First-principles data

r²SCAN run on CoSnAs (Pmn21) finished: As 4s orbital occupancy per atom = 1.7, occupied As 4s band centre relative to E_F = -10.94 eV, As 4p orbital occupancy per atom = 3.5, occupied As 4p band centre relative to E_F = -3.37 eV
r²SCAN run on RhAu5 (Amm2, No. 38) finished: Rh 4d orbital occupancy per atom = 8.4, occupied Rh 4d band centre relative to E_F = -1.82 eV, Au 5d orbital occupancy per atom = 9.7, occupied Au 5d band centre relative to E_F = -4.26 eV
r²SCAN run on Ni2HfGa (P63/mmc, No. 194) finished: Ga 4p orbital occupancy per atom = 2.6, occupied Ga 4p band centre relative to E_F = -3.25 eV
r²SCAN run on Pd4AgAu3 (P2/m) finished: Pd 4d orbital occupancy per atom = 9.4, occupied Pd 4d band centre relative to E_F = -2.10 eV, Ag 4d orbital occupancy per atom = 9.9, occupied Ag 4d band centre relative to E_F = -4.30 eV, Au 5d orbital occupancy per atom = 9.7, occupied Au 5d band centre relative to E_F = -4.03 eV
r²SCAN run on KHgAsO4 (I-4) finished: K 3p orbital occupancy per atom = 6.0, potassium 3p band centre (filled states only, valence band top at zero) = -11.07 eV, Hg 5d orbital occupancy per atom = 9.9, mercury 5d band centre (filled states only, valence band top at zero) = -4.46 eV, As 4s orbital occupancy per atom = 0.5, arsenic 4s band centre (filled states only, valence band top at zero) = -8.11 eV
r2SCAN+rVV10 run on Ba6RhP2Cl3 (C2/m, No. 12) finished: Ba 5p orbital occupancy per atom = 6.0, barium 5p band centre (filled states only, valence band top at zero) = -12.78 eV, Rh 4d orbital occupancy per atom = 9.1, rhodium 4d band centre (filled states only, valence band top at zero) = -0.58 eV, P 3p orbital occupancy per atom = 5.0, phosphorus 3p band centre (filled states only, valence band top at zero) = -0.43 eV
r2SCAN+rVV10 run on C8H12Cl6N4O2Re (P21/c, No. 14) finished: N 2p orbital occupancy per atom = 3.1, nitrogen 2p band centre (filled states only, valence band top at zero) = -5.64 eV, H 1s orbital occupancy per atom = 0.5, hydrogen 1s band centre (filled states only, valence band top at zero) = -7.32 eV, Cl 3p orbital occupancy per atom = 5.5, chlorine 3p band centre (filled states only, valence band top at zero) = -2.63 eV
r2SCAN+U run on Ni5MnO4(BO3)2 (Pmc21, No. 26) finished: O 2p orbital occupancy per atom = 5.1, occupied O 2p band centre relative to E_F = -4.39 eV
r²SCAN run on Pd6ZnIn3 (P21/m, No. 11) finished: Pd 4d orbital occupancy per atom = 9.4, occupied Pd 4d band centre relative to E_F = -3.04 eV, Zn 3d orbital occupancy per atom = 10, occupied Zn 3d band centre relative to E_F = -7.38 eV, In 5s orbital occupancy per atom = 1.1, occupied In 5s band centre relative to E_F = -6.57 eV
r²SCAN run on Y4RuGa (C2/c, No. 15) finished: Y 4d orbital occupancy per atom = 1.9, occupied Y 4d band centre relative to E_F = -1.54 eV, Ru 4d orbital occupancy per atom = 7.5, occupied Ru 4d band centre relative to E_F = -2.11 eV, Ga 4s orbital occupancy per atom = 1.2, occupied Ga 4s band centre relative to E_F = -6.16 eV
r2SCAN+rVV10 run on C12H8N2O4S3 (P21212, No. 18) finished: C 2p orbital occupancy per atom = 2.7, carbon 2p band centre (filled states only, valence band top at zero) = -4.69 eV, H 1s orbital occupancy per atom = 0.7, hydrogen 1s band centre (filled states only, valence band top at zero) = -5.59 eV, O 2p orbital occupancy per atom = 4.4, oxygen 2p band centre (filled states only, valence band top at zero) = -3.75 eV
r2SCAN+rVV10 run on C6H7ClN2O2 (P-1, No. 2) finished: C 2p orbital occupancy per atom = 2.5, carbon 2p band centre (filled states only, valence band top at zero) = -5.39 eV, H 1s orbital occupancy per atom = 0.5, hydrogen 1s band centre (filled states only, valence band top at zero) = -6.77 eV, O 2p orbital occupancy per atom = 4.6, oxygen 2p band centre (filled states only, valence band top at zero) = -3.88 eV
r²SCAN run on Cs3WH7 (Fmm2, No. 42) finished: Cs 5p orbital occupancy per atom = 6.0, cesium 5p band centre (filled states only, valence band top at zero) = -9.13 eV, W 5d orbital occupancy per atom = 4.9, tungsten 5d band centre (filled states only, valence band top at zero) = -1.79 eV, H 1s orbital occupancy per atom = 1.4, hydrogen 1s band centre (filled states only, valence band top at zero) = -2.73 eV
r²SCAN run on ZrPt2Zn (Pmmn) finished: Zr 4d orbital occupancy per atom = 3.2, occupied Zr 4d band centre relative to E_F = -3.28 eV, Pt 5d orbital occupancy per atom = 9.0, occupied Pt 5d band centre relative to E_F = -3.88 eV, Zn 3d orbital occupancy per atom = 10, occupied Zn 3d band centre relative to E_F = -7.73 eV
r²SCAN run on EuRu(PO4)2 (C2/m) finished: P 3p orbital occupancy per atom = 1.0, occupied P 3p band centre relative to E_F = -7.26 eV, O 2p orbital occupancy per atom = 5.0, occupied O 2p band centre relative to E_F = -5.09 eV
r²SCAN run on UNiGa5 (P4/mmm) finished: U 6d orbital occupancy per atom = 3.2, occupied U 6d band centre relative to E_F = -3.47 eV, U 5f orbital occupancy per atom = 2.9, occupied U 5f band centre relative to E_F = -0.89 eV, Ni 3d orbital occupancy per atom = 8.8, occupied Ni 3d band centre relative to E_F = -2.55 eV